Relaxed structures from a DFT study of these cases:
- an N dangling bond (backed by two Si) with added Cl near the interface of nitrided SiO2 on Si(001)
- an N dangling bond (backed by two Si) near the interface of nitrided SiO2 on Si(001)

They can include metastable forms and reference structures, such as a clean host or a free molecule. Learned potentials proposed many of the starting structures, and made any amorphous part.

A periodic cell (ClH4N9O79Si169), relaxed in r2SCAN:
262
Lattice="12.1738 0 0 0 12.1738 0 0.1774 0.0424 29.7856" pbc="T T T"
O 0.774 5.753 0.12
O 4.895 9.85 0.153
O 7.188 2.564 0.283
Si 10.729 11.696 0.348
Si 1.653 0.239 0.373
Si 8.724 3.047 0.589
O 1.316 3.391 0.629
Si 4.062 5.368 0.565
Si 10.765 7.882 0.608
Si 6.384 10.383 0.614
Si 5.754 1.919 0.732
Si 8.488 6.98 0.745
Si 3.448 9.277 0.709
Si 0.092 6.335 1.538
Si 9.796 1.249 1.726
Si 1.45 2.188 1.732
Si 10.957 9.863 1.841
Si 8.601 4.958 1.921
Si 3.777 7.289 1.866
Si 7.364 8.651 1.906
Si 6.128 0.034 2.033
Si 4.877 3.681 1.958
Si 2.458 10.916 1.986
Si 11.665 1.832 3.083
Si 10.575 5.436 3.086
Si 1.853 6.755 3.113
Si 8.052 0.608 3.236
Si 6.747 4.334 3.249
Si 5.57 7.923 3.245
Si 3.086 2.968 3.266
Si 9.174 9.282 3.264
Si 0.621 10.295 3.257
Si 4.265 11.635 3.323
Si 0.052 0.025 4.529
Si 11.075 3.641 4.513
Si 2.437 4.886 4.489
Si 9.87 7.321 4.451
Si 7.397 2.469 4.551
Si 6.157 6.124 4.625
Si 1.269 8.496 4.592
Si 4.915 9.754 4.585
Si 3.714 1.245 4.7
Si 8.595 11.023 4.68
Si 9.23 3.078 5.894
Si 0.672 4.278 5.915
Si 4.276 5.492 5.89
Si 8.043 6.727 5.883
Si 11.616 7.914 5.923
Si 3.1 9.128 5.936
Si 1.849 0.619 5.959
Si 5.588 1.858 5.961
Si 6.738 10.377 5.955
Si 10.451 11.61 5.967
Si 6.153 0.021 7.317
Si 9.823 1.267 7.291
Si 1.274 2.47 7.295
Si 4.929 3.692 7.281
Si 8.617 4.906 7.267
Si 0.056 6.099 7.283
Si 3.701 7.3 7.289
Si 7.392 8.535 7.27
Si 11.037 9.75 7.292
Si 2.484 10.955 7.29
Si 7.999 0.628 8.64
Si 3.105 3.071 8.648
Si 6.766 4.314 8.624
Si 5.551 7.912 8.624
Si 9.2 9.153 8.645
Si 4.311 11.578 8.645
Si 11.633 1.87 8.661
Si 10.42 5.516 8.654
Si 1.879 6.706 8.656
Si 0.684 10.336 8.664
Si 3.696 1.233 9.989
Si 7.381 2.468 9.962
Si 11.043 3.704 10.008
Si 2.517 4.901 10.028
Si 6.164 6.122 10.025
Si 9.802 7.336 10.025
Si 1.272 8.514 10.042
Si 4.913 9.734 9.989
Si 8.592 10.972 10.003
Si 0.074 12.186 9.982
Si 5.541 1.855 11.295
Si 9.205 3.095 11.322
Si 6.742 10.346 11.331
Si 10.437 11.571 11.338
Si 1.884 0.605 11.363
Si 0.693 4.288 11.383
Si 4.338 5.542 11.405
Si 7.985 6.723 11.399
Si 11.613 7.934 11.41
Si 3.099 9.127 11.395
Si 9.851 1.263 12.62
Si 6.09 12.184 12.63
Si 1.323 2.444 12.712
Si 4.997 3.675 12.677
Si 8.601 4.875 12.741
Si 7.352 8.556 12.745
Si 2.436 10.943 12.748
Si 12.23 6.096 12.757
Si 3.724 7.359 12.827
Si 11.008 9.78 12.765
Si 7.969 0.661 13.844
Si 11.662 1.818 14.038
Si 3.201 3.051 14.015
Si 4.28 11.561 14.04
Si 6.783 4.255 14.104
Si 10.426 5.423 14.124
Si 1.842 6.733 14.144
Si 9.168 9.184 14.101
Si 5.58 7.982 14.196
Si 0.625 10.36 14.193
Si 7.417 2.362 15.345
Si 8.535 11.138 15.302
Si 3.763 1.229 15.387
Si 2.542 4.839 15.361
Si 9.792 7.289 15.38
Si 12.198 0.055 15.53
Si 11.059 3.573 15.482
Si 6.176 6.049 15.492
Si 1.194 8.525 15.59
Si 4.973 9.887 15.551
Si 5.766 1.294 16.621
Si 1.871 0.92 16.75
Si 9.373 2.424 16.651
Si 0.897 3.873 16.7
Si 4.188 5.815 16.724
Si 7.93 6.98 16.73
Si 6.627 11.237 16.693
Si 10.121 12.187 16.685
Si 3.201 8.886 16.797
Si 11.39 8.08 16.874
H 10.793 9.445 16.922
O 3.725 7.353 17.026
O 7.248 8.498 17.016
O 1.4 2.411 17.287
O 0.755 4.916 17.944
H 5.598 1.859 17.986
O 2.321 12.149 18.021
O 9.014 3.25 18.069
O 4.263 5.16 18.223
N 9.964 11.355 18.236
O 0.409 10.457 18.345
N 3.016 9.483 18.437
N 7.192 10.821 18.358
Si 7.05 9.118 18.52
Si 1.943 10.775 18.804
Si 8.42 6.707 19.025
O 5.58 8.746 19.045
Si 8.481 11.693 19.091
Si 11.211 7.478 19.224
Si 11.202 10.578 19.19
O 8.199 1.125 19.255
O 8.156 8.306 19.406
Si 8.384 2.728 19.472
Si 0.866 5.239 19.523
O 7.165 5.882 19.604
N 9.969 6.22 19.647
Si 4.076 8.738 19.607
Si 3.832 5.589 19.734
O 0.449 6.806 19.717
O 6.917 3.321 19.871
O 3.725 7.191 19.936
N 10.962 9.023 20.041
O 2.361 4.98 20.072
O 11.905 4.348 20.258
O 1.911 10.967 20.406
O 11.366 11.7 20.368
Si 6.564 4.747 20.573
O 8.772 11.215 20.619
N 9.416 3.321 20.746
Si 10.389 4.811 20.661
O 4.963 4.934 20.697
O 4.022 9.606 20.981
Si 10.125 11.704 21.41
Si 2.846 10.508 21.64
Si 10.687 9.018 21.773
O 7.345 4.973 21.981
O 9.946 0.944 22.078
Si 9.31 2.411 22.243
O 10.518 5.366 22.199
O 9.347 8.229 22.221
O 3.336 11.878 22.326
O 10.479 10.508 22.412
O 11.952 8.436 22.605
O 2.106 9.604 22.742
O 7.794 2.16 22.803
O 5.731 0.448 22.953
O 10.257 3.078 23.355
Si 7.059 5.605 23.444
Si 4.22 0.27 23.532
Si 10.963 4.52 23.509
O 5.457 5.512 23.512
O 0.392 4.389 23.615
O 7.472 7.165 23.633
Si 0.866 9.086 23.619
Si 8.733 8.194 23.733
Si 6.899 1.214 23.779
O 2.848 5.261 23.977
O 3.706 1.708 24.114
O 8.344 9.677 24.306
O 7.831 0.101 24.471
O 0.312 10.317 24.504
O 7.799 4.703 24.577
Si 4.321 5.437 24.628
H 9.731 7.636 24.639
O 1.315 7.92 24.639
Si 1.545 4.628 24.713
O 4.175 11.377 24.752
O 6.068 2.104 24.874
O 10.364 5.142 24.869
Si 8.673 11.058 25.11
O 10.232 11.521 25.059
Si 4.533 2.455 25.328
O 4.538 4.074 25.475
O 4.46 6.79 25.5
O 1.879 3.287 25.553
Si 9.024 4.659 25.65
Si 11.604 10.942 25.694
O 1.063 5.633 25.862
O 5.351 9.361 25.916
Si 0.828 7.199 26.002
Si 4.344 10.623 26.157
O 9.285 3.19 26.289
O 11.434 7.368 26.312
Si 5.224 7.834 26.478
O 0.31 12.033 26.496
O 2.95 9.959 26.686
O 8.305 10.872 26.679
O 6.688 7.296 26.825
O 11.175 9.857 26.801
N 3.815 2.008 26.865
O 8.722 5.664 26.855
Si 2.343 2.922 27.068
Cl 7.022 1.611 27.165
O 1.645 7.761 27.265
O 9.139 8.222 27.27
Si 10.743 8.412 27.324
O 4.825 11.691 27.287
Si 8.11 6.995 27.504
O 10.96 1.601 27.612
Si 9.577 2.372 27.658
Si 2.83 8.72 27.736
Si 12.336 0.81 27.801
O 1.268 1.962 27.751
O 4.253 7.924 27.775
N 8.458 1.089 27.949
O 2.377 4.235 28.043
Si 4.177 0.804 28.06
Si 8.506 11.547 28.134
O 11.292 8.19 28.813
O 2.878 0.269 28.885
O 9.559 3.412 28.904
O 9.927 11.285 28.877
O 7.34 10.908 29.049
O 7.926 6.767 29.079
O 5.072 1.471 29.23
H 5.156 5.596 29.195
O 2.564 9.2 29.244
N 0.248 0.056 29.373
Si 2.124 4.684 29.601

A periodic cell (ClH4N9O79Si169, charge +1, net moment 1 μB), relaxed in r2SCAN:
262
Lattice="12.1738 0 0 0 12.1738 0 0.1774 0.0424 29.7856" pbc="T T T"
O 0.769 5.747 0.125
O 4.893 9.851 0.163
O 7.186 2.56 0.298
Si 10.727 11.698 0.342
Si 1.653 0.231 0.365
Si 8.721 3.049 0.587
O 1.317 3.384 0.63
Si 4.057 5.367 0.559
Si 10.764 7.885 0.603
Si 6.381 10.387 0.61
Si 5.748 1.917 0.728
Si 8.485 6.983 0.74
Si 3.442 9.277 0.702
Si 0.089 6.335 1.536
Si 9.796 1.25 1.732
Si 1.448 2.186 1.735
Si 10.952 9.864 1.845
Si 8.597 4.961 1.928
Si 3.773 7.286 1.871
Si 7.36 8.651 1.911
Si 6.123 0.034 2.044
Si 4.874 3.686 1.963
Si 2.455 10.915 1.993
Si 11.664 1.83 3.085
Si 10.572 5.436 3.086
Si 1.848 6.756 3.113
Si 8.05 0.608 3.235
Si 6.746 4.332 3.249
Si 5.565 7.923 3.243
Si 3.087 2.967 3.267
Si 9.17 9.283 3.265
Si 0.615 10.298 3.258
Si 4.261 11.631 3.327
Si 0.048 0.026 4.54
Si 11.074 3.642 4.518
Si 2.434 4.888 4.495
Si 9.866 7.317 4.458
Si 7.393 2.469 4.561
Si 6.154 6.123 4.63
Si 1.266 8.495 4.597
Si 4.913 9.75 4.596
Si 3.709 1.246 4.707
Si 8.591 11.023 4.688
Si 9.23 3.077 5.897
Si 0.669 4.277 5.918
Si 4.273 5.491 5.892
Si 8.038 6.725 5.886
Si 11.612 7.915 5.926
Si 3.094 9.128 5.941
Si 1.845 0.619 5.966
Si 5.585 1.854 5.965
Si 6.735 10.377 5.961
Si 10.447 11.608 5.973
Si 6.149 0.02 7.327
Si 9.819 1.266 7.299
Si 1.27 2.47 7.304
Si 4.924 3.691 7.287
Si 8.614 4.903 7.274
Si 0.054 6.099 7.29
Si 3.698 7.299 7.297
Si 7.389 8.532 7.277
Si 11.033 9.748 7.301
Si 2.48 10.954 7.299
Si 7.996 0.628 8.646
Si 6.763 4.311 8.627
Si 5.546 7.912 8.629
Si 11.63 1.868 8.667
Si 3.102 3.071 8.654
Si 10.417 5.516 8.658
Si 1.875 6.705 8.661
Si 9.197 9.15 8.651
Si 0.679 10.335 8.67
Si 4.307 11.577 8.652
Si 3.691 1.232 9.995
Si 7.376 2.466 9.97
Si 11.039 3.704 10.014
Si 2.514 4.9 10.035
Si 6.161 6.119 10.028
Si 9.798 7.334 10.032
Si 1.269 8.514 10.048
Si 4.909 9.733 9.997
Si 8.587 10.97 10.009
Si 0.07 12.185 9.99
Si 5.537 1.854 11.3
Si 9.2 3.095 11.326
Si 6.738 10.345 11.336
Si 10.432 11.569 11.343
Si 1.881 0.605 11.368
Si 0.69 4.287 11.388
Si 4.335 5.542 11.409
Si 7.981 6.721 11.403
Si 11.609 7.933 11.416
Si 3.094 9.126 11.4
Si 9.847 1.261 12.624
Si 6.085 12.183 12.635
Si 1.319 2.442 12.716
Si 4.994 3.674 12.68
Si 8.596 4.874 12.745
Si 7.349 8.555 12.748
Si 12.225 6.094 12.76
Si 3.721 7.358 12.831
Si 11.004 9.778 12.77
Si 2.431 10.942 12.752
Si 7.964 0.661 13.847
Si 11.658 1.817 14.042
Si 3.199 3.05 14.018
Si 4.275 11.56 14.044
Si 6.779 4.255 14.109
Si 10.422 5.423 14.128
Si 1.838 6.732 14.148
Si 9.162 9.183 14.107
Si 5.575 7.981 14.201
Si 0.62 10.359 14.198
Si 7.413 2.361 15.348
Si 8.53 11.137 15.305
Si 3.759 1.227 15.391
Si 2.538 4.837 15.36
Si 9.789 7.288 15.382
Si 12.192 0.054 15.533
Si 11.054 3.573 15.484
Si 6.174 6.05 15.493
Si 1.188 8.524 15.592
Si 4.97 9.887 15.554
Si 5.762 1.296 16.625
Si 9.37 2.424 16.656
Si 0.894 3.873 16.704
Si 4.184 5.814 16.729
Si 7.926 6.982 16.737
Si 6.621 11.239 16.699
Si 10.116 12.186 16.69
Si 1.866 0.917 16.753
Si 3.195 8.886 16.801
Si 11.385 8.081 16.878
H 10.787 9.446 16.913
O 3.72 7.352 17.017
O 7.245 8.5 17.016
O 1.395 2.41 17.285
O 0.754 4.919 17.942
H 5.591 1.866 17.988
O 2.317 12.146 18.02
O 9.008 3.252 18.069
O 4.257 5.159 18.224
N 9.959 11.353 18.237
O 0.402 10.457 18.344
N 3.01 9.481 18.437
N 7.188 10.822 18.358
Si 7.044 9.118 18.522
Si 1.936 10.773 18.807
Si 8.415 6.708 19.033
O 5.573 8.747 19.038
Si 8.476 11.695 19.095
O 8.195 1.127 19.248
Si 11.206 7.479 19.231
Si 11.197 10.578 19.194
O 8.15 8.308 19.408
Si 8.379 2.73 19.474
Si 0.862 5.239 19.524
O 7.159 5.882 19.604
N 9.965 6.222 19.648
Si 4.071 8.738 19.61
Si 3.827 5.588 19.738
O 0.445 6.807 19.716
O 6.912 3.322 19.871
O 3.72 7.19 19.934
N 10.956 9.024 20.044
O 2.356 4.979 20.072
O 11.899 4.347 20.253
O 1.904 10.964 20.407
O 11.361 11.703 20.369
Si 6.559 4.746 20.576
O 8.767 11.219 20.621
N 9.412 3.322 20.746
Si 10.386 4.811 20.661
O 4.958 4.934 20.699
O 4.018 9.607 20.981
Si 10.122 11.707 21.414
Si 2.841 10.509 21.642
Si 10.681 9.019 21.777
O 7.341 4.975 21.983
O 9.943 0.946 22.081
Si 9.305 2.413 22.245
O 10.517 5.368 22.197
O 9.34 8.231 22.223
O 3.329 11.879 22.326
O 10.475 10.51 22.414
O 11.947 8.435 22.607
O 2.102 9.604 22.744
O 7.789 2.162 22.801
O 5.725 0.451 22.952
O 10.248 3.083 23.358
Si 7.054 5.606 23.445
Si 4.214 0.273 23.53
Si 10.959 4.523 23.509
O 5.452 5.509 23.516
O 0.388 4.389 23.616
O 7.464 7.166 23.636
Si 0.862 9.084 23.619
Si 8.724 8.196 23.734
Si 6.894 1.216 23.777
O 2.843 5.26 23.982
O 3.701 1.711 24.113
O 8.335 9.678 24.308
O 7.825 0.105 24.473
O 0.308 10.313 24.509
O 7.794 4.705 24.58
Si 4.316 5.436 24.63
H 9.721 7.64 24.643
O 1.312 7.918 24.639
Si 1.539 4.627 24.714
O 4.171 11.382 24.753
O 6.065 2.105 24.876
O 10.361 5.149 24.868
Si 8.665 11.06 25.107
O 10.225 11.521 25.061
Si 4.53 2.456 25.325
O 4.531 4.074 25.482
O 4.456 6.788 25.505
O 1.87 3.284 25.555
Si 9.023 4.662 25.647
Si 11.597 10.941 25.692
O 1.058 5.631 25.866
O 5.348 9.36 25.915
Si 0.825 7.198 26.001
Si 4.342 10.623 26.153
O 9.288 3.195 26.29
O 11.431 7.371 26.314
Si 5.22 7.834 26.478
O 0.302 12.036 26.495
O 2.947 9.964 26.687
O 8.299 10.876 26.68
O 6.684 7.299 26.832
O 11.169 9.864 26.808
N 3.812 2.005 26.864
O 8.72 5.664 26.858
Si 2.34 2.919 27.065
Cl 7.021 1.619 27.164
O 1.641 7.761 27.267
O 9.137 8.223 27.284
Si 10.741 8.415 27.323
O 4.827 11.687 27.289
Si 8.108 6.995 27.503
O 10.959 1.607 27.631
Si 9.574 2.377 27.657
Si 2.826 8.722 27.731
Si 12.334 0.812 27.796
O 1.272 1.958 27.76
O 4.25 7.928 27.778
N 8.455 1.096 27.955
O 2.374 4.231 28.044
Si 4.176 0.801 28.053
Si 8.502 11.554 28.13
O 11.294 8.195 28.815
O 2.882 0.262 28.888
O 9.552 3.418 28.906
O 9.921 11.29 28.882
O 7.921 6.762 29.082
O 7.338 10.916 29.053
O 5.069 1.467 29.231
H 5.159 5.598 29.197
O 2.559 9.201 29.243
N 0.248 0.053 29.375
Si 2.118 4.679 29.597

A periodic cell (ClH4N9O79Si169), relaxed in HSE06:
262
Lattice="12.1738 0 0 0 12.1738 0 0.1774 0.0424 29.7856" pbc="T T T"
O 0.76 5.737 0.156
O 4.903 9.838 0.178
O 7.188 2.557 0.317
Si 1.645 0.249 0.385
Si 10.726 11.712 0.362
Si 8.72 3.045 0.611
Si 4.046 5.364 0.594
Si 10.763 7.88 0.63
Si 6.385 10.383 0.634
Si 5.749 1.919 0.75
O 1.312 3.38 0.655
Si 3.451 9.272 0.722
Si 8.493 6.978 0.767
Si 0.083 6.33 1.565
Si 9.794 1.252 1.75
Si 1.442 2.183 1.76
Si 10.953 9.87 1.848
Si 8.597 4.956 1.942
Si 3.769 7.287 1.889
Si 7.361 8.648 1.921
Si 4.873 3.679 1.978
Si 2.453 10.914 1.989
Si 6.119 0.033 2.051
Si 11.659 1.832 3.107
Si 10.569 5.436 3.105
Si 1.846 6.755 3.134
Si 8.046 0.607 3.25
Si 3.083 2.965 3.285
Si 6.743 4.333 3.265
Si 5.567 7.92 3.259
Si 9.172 9.283 3.272
Si 0.617 10.295 3.265
Si 4.254 11.633 3.334
Si 0.049 0.021 4.541
Si 11.071 3.641 4.531
Si 2.433 4.885 4.502
Si 9.865 7.322 4.46
Si 7.392 2.467 4.564
Si 6.153 6.122 4.639
Si 1.263 8.498 4.604
Si 4.909 9.752 4.594
Si 3.71 1.241 4.715
Si 8.59 11.021 4.691
Si 9.225 3.077 5.905
Si 0.669 4.276 5.927
Si 4.271 5.49 5.9
Si 8.04 6.726 5.891
Si 11.61 7.914 5.932
Si 3.096 9.126 5.945
Si 1.843 0.616 5.97
Si 5.584 1.855 5.971
Si 6.732 10.375 5.962
Si 10.447 11.607 5.976
Si 6.15 0.018 7.324
Si 9.82 1.265 7.297
Si 1.27 2.467 7.303
Si 4.925 3.69 7.287
Si 8.613 4.905 7.273
Si 0.052 6.098 7.289
Si 3.697 7.298 7.295
Si 7.387 8.533 7.274
Si 11.032 9.748 7.299
Si 2.481 10.951 7.297
Si 7.997 0.626 8.644
Si 6.762 4.312 8.627
Si 5.547 7.91 8.627
Si 9.195 9.15 8.648
Si 4.308 11.575 8.649
Si 11.63 1.867 8.666
Si 3.102 3.068 8.653
Si 10.416 5.513 8.657
Si 1.875 6.704 8.66
Si 0.68 10.332 8.667
Si 3.693 1.23 9.991
Si 7.378 2.466 9.963
Si 11.04 3.703 10.01
Si 2.513 4.899 10.03
Si 6.16 6.119 10.026
Si 9.797 7.333 10.025
Si 1.269 8.51 10.042
Si 4.91 9.731 9.99
Si 8.588 10.969 10.003
Si 0.072 12.183 9.982
Si 5.539 1.852 11.293
Si 9.201 3.094 11.32
Si 6.739 10.344 11.328
Si 10.435 11.566 11.334
Si 1.882 0.602 11.361
Si 0.69 4.286 11.383
Si 4.334 5.54 11.405
Si 7.981 6.72 11.397
Si 11.608 7.93 11.407
Si 3.096 9.123 11.392
Si 9.849 1.259 12.61
Si 6.088 12.181 12.626
Si 1.322 2.441 12.706
Si 4.996 3.673 12.672
Si 8.598 4.872 12.739
Si 7.349 8.554 12.739
Si 2.433 10.938 12.742
Si 12.224 6.093 12.754
Si 3.72 7.356 12.824
Si 11.006 9.775 12.758
Si 7.969 0.657 13.834
Si 11.658 1.813 14.025
Si 3.2 3.047 14.007
Si 4.279 11.555 14.031
Si 6.781 4.251 14.1
Si 10.422 5.421 14.122
Si 1.836 6.732 14.138
Si 9.167 9.181 14.09
Si 5.578 7.979 14.187
Si 0.623 10.354 14.184
Si 7.417 2.354 15.334
Si 2.536 4.836 15.349
Si 8.539 11.134 15.288
Si 3.762 1.221 15.374
Si 9.787 7.292 15.375
Si 12.196 0.053 15.513
Si 11.055 3.564 15.469
Si 6.174 6.049 15.481
Si 4.973 9.881 15.541
Si 1.19 8.524 15.585
Si 5.768 1.278 16.6
Si 9.372 2.411 16.639
Si 1.868 0.913 16.733
Si 0.892 3.862 16.685
Si 4.182 5.817 16.706
Si 7.923 6.985 16.724
Si 6.634 11.225 16.674
Si 10.123 12.184 16.67
Si 3.2 8.886 16.79
Si 11.382 8.092 16.866
H 10.791 9.46 16.906
O 3.722 7.355 17.003
O 7.228 8.492 17.014
O 1.397 2.402 17.264
O 0.746 4.899 17.931
H 5.597 1.841 17.965
O 2.315 12.141 18
O 9.021 3.234 18.058
O 4.254 5.163 18.202
N 9.972 11.358 18.221
O 0.412 10.444 18.348
N 7.203 10.819 18.337
N 3.017 9.482 18.43
Si 7.045 9.119 18.514
Si 1.946 10.776 18.798
Si 8.417 6.705 19.016
O 5.577 8.774 19.055
Si 8.488 11.694 19.071
O 8.204 1.123 19.24
Si 11.201 7.479 19.216
Si 11.2 10.573 19.18
O 8.145 8.298 19.395
Si 8.387 2.724 19.46
Si 0.858 5.236 19.504
O 7.173 5.867 19.593
N 9.966 6.221 19.641
Si 4.072 8.74 19.605
Si 3.829 5.588 19.713
O 0.44 6.801 19.689
O 6.92 3.314 19.86
O 3.733 7.188 19.918
O 2.355 4.988 20.05
N 10.953 9.021 20.035
O 11.9 4.351 20.244
O 1.928 10.987 20.395
O 11.371 11.696 20.353
Si 6.561 4.739 20.559
O 8.779 11.216 20.596
N 9.41 3.325 20.74
Si 10.388 4.812 20.655
O 4.96 4.927 20.669
O 4.001 9.59 20.986
Si 10.127 11.709 21.388
Si 2.841 10.515 21.639
Si 10.678 9.029 21.768
O 9.947 0.95 22.046
O 7.326 4.968 21.973
Si 9.31 2.41 22.236
O 10.525 5.354 22.194
O 9.339 8.249 22.224
O 3.349 11.874 22.33
O 10.474 10.521 22.396
O 11.941 8.453 22.605
O 2.079 9.632 22.74
O 7.805 2.149 22.816
O 5.733 0.45 22.963
O 10.265 3.069 23.343
Si 7.048 5.613 23.43
Si 4.225 0.266 23.541
Si 10.963 4.512 23.508
O 5.447 5.522 23.502
O 0.39 4.391 23.633
O 7.46 7.171 23.607
Si 0.85 9.102 23.621
Si 8.716 8.202 23.729
Si 6.899 1.213 23.79
O 2.845 5.279 23.991
O 3.705 1.698 24.127
O 8.325 9.677 24.32
O 7.822 0.099 24.489
O 0.297 10.319 24.522
O 7.79 4.72 24.569
Si 4.324 5.442 24.628
H 9.705 7.634 24.638
O 1.301 7.933 24.635
Si 1.545 4.644 24.724
O 4.18 11.373 24.76
O 6.064 2.098 24.883
O 10.349 5.131 24.862
Si 8.656 11.053 25.128
O 10.216 11.5 25.074
Si 4.53 2.456 25.332
O 4.542 4.074 25.461
O 4.487 6.787 25.505
O 1.889 3.31 25.567
Si 9.008 4.665 25.647
Si 11.588 10.937 25.713
O 1.062 5.653 25.866
O 5.345 9.367 25.937
Si 0.822 7.217 26.001
Si 4.341 10.632 26.17
O 9.264 3.206 26.306
O 11.431 7.38 26.317
Si 5.224 7.839 26.492
O 0.28 12.038 26.511
O 2.953 9.971 26.704
O 8.296 10.879 26.7
O 8.703 5.674 26.846
O 11.174 9.857 26.828
N 3.817 2.027 26.877
O 6.684 7.318 26.866
Si 2.341 2.932 27.081
Cl 7.019 1.62 27.186
O 1.635 7.787 27.262
O 9.142 8.219 27.284
Si 10.743 8.409 27.342
O 4.809 11.709 27.295
Si 8.111 6.999 27.521
O 10.954 1.628 27.621
O 1.264 1.96 27.737
Si 9.565 2.384 27.67
Si 2.828 8.728 27.743
Si 12.322 0.824 27.808
O 4.238 7.917 27.774
N 8.446 1.1 27.947
Si 4.173 0.822 28.074
O 2.365 4.229 28.074
Si 8.501 11.561 28.151
O 11.28 8.172 28.831
O 2.876 0.302 28.908
O 9.548 3.41 28.925
O 9.921 11.312 28.895
O 7.95 6.758 29.095
O 7.347 10.919 29.078
O 5.074 1.481 29.241
H 5.136 5.599 29.225
O 2.574 9.195 29.255
N 0.241 0.077 29.385
Si 2.11 4.675 29.631
